Calculated properties

gaseous CoCp(CO), name: carbonyl(cyclopentadienyl)cobalt
functional: binary-encounter-Bethe (BEB) theory on G0W0 levels//ωB97X-D3(BJ)
remark: not checked against measurements
total electron-impact ionization cross section at 50 eV: 17.1 Å²
total electron-impact ionization cross section at 70 eV: 18.6 Å²
total electron-impact ionization cross section at 100 eV: 18.7 Å²
total electron-impact ionization cross section at 200 eV: 15.8 Å²
total electron-impact ionization cross section at 500 eV: 9.87 Å²
total electron-impact ionization cross section at 1000 eV: 6.17 Å²

rhombohedral yttrium oxyfluoride, N_{O}, in the growth that favours it most, with chemical potentials relative to the elements of -1.03 eV for N and -4.68 eV for O
functional: r2SCAN with HSE06 band edges
remark: not checked against measurements
formation energy with Fermi level at valence band top (charge +3): -3.48 eV
formation energy with Fermi level at valence band top (charge +2): -2.02 eV
formation energy with Fermi level at valence band top (charge 0): 2.28 eV
formation energy with Fermi level at valence band top (charge -1): 4.78 eV
formation energy with Fermi level in mid gap: 1.46 eV

gas-phase oxidative addition Mo(EtCp)2 + HCl → MoH(EtCp)2Cl
functional: transition-state theory with Eckart tunneling on PW6B95-D3(BJ)//ωB97X-D3(BJ)
remark: the same calculation in ωB97M-V missed its lab check on rates; needs a change of spin, so may be far slower; may be far slower at low pressure
log10 of the rate constant in cm³ molecule⁻¹ s⁻¹ (100 °C, triplet path, high-pressure limit): -13.3
log10 of the rate constant in cm³ molecule⁻¹ s⁻¹ (200 °C, triplet path, high-pressure limit): -13.3
log10 of the rate constant in cm³ molecule⁻¹ s⁻¹ (300 °C, triplet path, high-pressure limit): -13.3
log10 of the rate constant in cm³ molecule⁻¹ s⁻¹ (400 °C, triplet path, high-pressure limit): -13.3

CH3NC(CH3)NCH2 adsorbed on Co/Si-terminated CoSi2(110)
functional: detailed balance with unit sticking on r2SCAN+rVV10//rev-vdW-DF2
remark: the same calculation in rev-vdW-DF2 missed its lab check on binding energies
log10 of the desorption rate constant in s⁻¹ (200 °C): -19.3
log10 of the desorption rate constant in s⁻¹ (300 °C): -12.5
log10 of the desorption rate constant in s⁻¹ (400 °C): -7.8

gaseous SiH3(OiPr), name: isopropoxysilane
functional: binary-encounter-Bethe (BEB) theory on G0W0 levels//ωB97X-D3(BJ)
remark: not checked against measurements
total electron-impact ionization cross section at 12 eV: 0.155 Å²
total electron-impact ionization cross section at 15 eV: 1.42 Å²
total electron-impact ionization cross section at 20 eV: 4.70 Å²
total electron-impact ionization cross section at 30 eV: 9.63 Å²
total electron-impact ionization cross section at 50 eV: 13.6 Å²
total electron-impact ionization cross section at 70 eV: 14.4 Å²

gaseous VCl3(NCO), name: trichloro(isocyanato)vanadium
functional: binary-encounter-Bethe (BEB) theory on G0W0 levels//ωB97X-D3(BJ)
remark: not checked against measurements
electron-impact ionization rate coefficient (Maxwellian electrons, kT = 2 eV): 2.5e-16 m³/s
electron-impact ionization rate coefficient (Maxwellian electrons, kT = 3 eV): 2.6e-15 m³/s
electron-impact ionization rate coefficient (Maxwellian electrons, kT = 5 eV): 2e-14 m³/s
electron-impact ionization rate coefficient (Maxwellian electrons, kT = 10 eV): 1.1e-13 m³/s

SiO₂ on fully strained Si₀.₅Ge₀.₅(001) (a_∥ = a_Si), Si dangling bond (backed by two Si and one Ge, a centre of the Pb family) near the interface, 0.9 Å into the Si0.5Ge0.5 from interface 1, total charge 0, reaction: Si• + NH3 → Si-NH2 + H
functional: r2SCAN + harmonic transition-state theory
remark: one path at one site in one model; the bonds that change differ from those named; the released atom ends up bonded, not free; may include a change elsewhere in the stack; the products have a lower arrangement; only H's modes are counted; no tunnelling; not checked against measurements
kinetic isotope effect on the reverse rate, hydrogen over deuterium (at 125 °C): 2.4
kinetic isotope effect on the reverse rate, hydrogen over deuterium (at 400 °C): 1.8

bond-breaking step BH₃* → BH₂* + H* on oxygen-precovered molybdenum (110), 10.7 O nm⁻², 1.12 nm² cell
functional: RPBE//rev-vdW-DF2
remark: the layer has a lower arrangement that the search missed; the layer rearranges into a higher form than its reference, and a lower one may exist; any barrier to entering the layer is left out
energy of the transition state relative to the gas-phase reactant: -1.48 eV